LaYTeO6 (space group P-31c) by DFT (r2SCAN) => 5d-projected electron count per La site in the occupied bands 1.0, occupied La 5d band centre relative to the VBM -2.41 eV, 4f-projected electron count per La site in the occupied bands 0.2, occupied La 4f band centre relative to the VBM -1.35 eV, 4d-projected electron count per Y site in the occupied bands 1.1, occupied Y 4d band centre relative to the VBM -2.29 eV
LaCe2PbSn6 (space group Cmmm) by DFT (r2SCAN) => 5s-projected electron count per Sn site in the occupied bands 1.5, tin 5s band centre (filled states only, Fermi level at zero) -7.00 eV, 5p-projected electron count per Sn site in the occupied bands 2.5, tin 5p band centre (filled states only, Fermi level at zero) -2.29 eV
BaAu<sub>5</sub>Ga<sub>3</sub> (space group #63) by DFT (r2SCAN) => 5p-projected electron count per Ba site in the occupied bands 6.0, barium 5p band centre (filled states only, Fermi level at zero) -13.85 eV, 5d-projected electron count per Au site in the occupied bands 9.6, gold 5d band centre (filled states only, Fermi level at zero) -4.87 eV, 4s-projected electron count per Ga site in the occupied bands 1.5, gallium 4s band centre (filled states only, Fermi level at zero) -6.51 eV
Tl<sub>3</sub>Pb<sub>2</sub>SbS<sub>6</sub> (space group #12) by r2SCAN+rVV10 => 5s-projected electron count per Sb site in the occupied bands 1.4, occupied Sb 5s band centre relative to the VBM -10.45 eV, 5p-projected electron count per Sb site in the occupied bands 2.4, 3p-projected electron count per S site in the occupied bands 4.6, occupied S 3p band centre relative to the VBM -2.49 eV
RuPtGaAl (space group F-43m) by DFT (r2SCAN) => 4p-projected electron count per Ga site in the occupied bands 2.2, gallium 4p band centre (filled states only, Fermi level at zero) -5.41 eV, 3p-projected electron count per Al site in the occupied bands 2.0, aluminum 3p band centre (filled states only, Fermi level at zero) -5.41 eV
Ca<sub>3</sub>Cr<sub>3</sub>(AsO<sub>4</sub>)<sub>4</sub> (space group #14) by r2SCAN+U => 3d-projected electron count per Cr site in the occupied bands 4.4, occupied Cr 3d band centre relative to the VBM -1.67 eV, 4s-projected electron count per As site in the occupied bands 0.5, occupied As 4s band centre relative to the VBM -10.54 eV, 4p-projected electron count per As site in the occupied bands 1.2, occupied As 4p band centre relative to the VBM -6.97 eV
La<sub>5</sub>Ir<sub>2</sub>Pt<sub>2</sub> (space group #64) by DFT (r2SCAN) => 5d-projected electron count per La site in the occupied bands 2.1, lanthanum 5d band centre (filled states only, Fermi level at zero) -2.60 eV, 4f-projected electron count per La site in the occupied bands 0.2, lanthanum 4f band centre (filled states only, Fermi level at zero) -2.23 eV, 5d-projected electron count per Ir site in the occupied bands 8.1, iridium 5d band centre (filled states only, Fermi level at zero) -2.48 eV
AgTeBr<sub>4</sub> (space group #66) by r2SCAN+rVV10 => 4d-projected electron count per Ag site in the occupied bands 9.9, silver 4d band centre (filled states only, Fermi level at zero) -2.65 eV, 5s-projected electron count per Te site in the occupied bands 1.9, tellurium 5s band centre (filled states only, Fermi level at zero) -11.71 eV, 5p-projected electron count per Te site in the occupied bands 3.2, 4p-projected electron count per Br site in the occupied bands 5.3
Zr<sub>2</sub>Ir<sub>2</sub>SbAs (space group #6) by DFT (r2SCAN) => 4d-projected electron count per Zr site in the occupied bands 3.0, occupied Zr 4d band centre relative to the VBM -2.26 eV, 5d-projected electron count per Ir site in the occupied bands 8.1, occupied Ir 5d band centre relative to the VBM -2.77 eV, 5s-projected electron count per Sb site in the occupied bands 1.5, occupied Sb 5s band centre relative to the VBM -10.14 eV
Ba<sub>4</sub>InTaO<sub>8</sub> (space group #65) by DFT (r2SCAN) => 5d-projected electron count per Ta site in the occupied bands 2.4, occupied Ta 5d band centre relative to the VBM -3.35 eV, 2p-projected electron count per O site in the occupied bands 5.2, occupied O 2p band centre relative to the VBM -1.57 eV
C12H13CuNO3 (space group P-1) by r2SCAN+rVV10 => 2p-projected electron count per N site in the occupied bands 3.6, occupied N 2p band centre relative to the VBM -4.96 eV, 1s-projected electron count per H site in the occupied bands 0.7, occupied H 1s band centre relative to the VBM -5.95 eV, 3d-projected electron count per Cu site in the occupied bands 9.2, occupied Cu 3d band centre relative to the VBM -2.17 eV
Fr2BrCl7 (space group I4/mmm) by r2SCAN+rVV10 => 4p-projected electron count per Br site in the occupied bands 4.3, 3p-projected electron count per Cl site in the occupied bands 5.3, occupied Cl 3p band centre relative to the VBM -1.79 eV
C14H14ClN3O (space group P-1) by r2SCAN+rVV10 => 2p-projected electron count per N site in the occupied bands 3.7, occupied N 2p band centre relative to the VBM -6.50 eV, 3p-projected electron count per Cl site in the occupied bands 5.7, occupied Cl 3p band centre relative to the VBM -1.57 eV
dehydrated K-natrolite (K<sub>2</sub>Al<sub>2</sub>Si<sub>3</sub>O<sub>10</sub>) by DFT (r2SCAN) => 2p-projected electron count per O site in the occupied bands 5.2, occupied O 2p band centre relative to the VBM -2.27 eV
SrPt<sub>2</sub>SnSi (space group #129) by DFT (r2SCAN) => 3p-projected electron count per Si site in the occupied bands 3.0, silicon 3p band centre (filled states only, Fermi level at zero) -4.08 eV
Rb<sub>2</sub>LiUTe<sub>4</sub> (space group #10) by r2SCAN+rVV10 => 4p-projected electron count per Rb site in the occupied bands 6.0, occupied Rb 4p band centre relative to the VBM -11.14 eV, 6d-projected electron count per U site in the occupied bands 2.6, 5f-projected electron count per U site in the occupied bands 2.9, occupied U 5f band centre relative to the VBM -0.77 eV, 5s-projected electron count per Te site in the occupied bands 1.7